Simulation summary

crystal  symmetry  theory  result
ordered Hf₀.₅Zr₀.₅O₂  I4₁/a  PBE  density 8.05 g/cm³; energy above competing phases 47 meV/atom; cohesive energy 7.58 eV/atom
Mn₂CoPt  Fm3̄m  r2SCAN  calculated band gap 0.0 eV
RbFeF4  Pbcm  r2SCAN+rVV10  net magnetic moment 0.0 μB/atom
Sr₃Ga₂O₅Cl₂  I4/mmm  r2SCAN  share of O p in the valence edge 96 %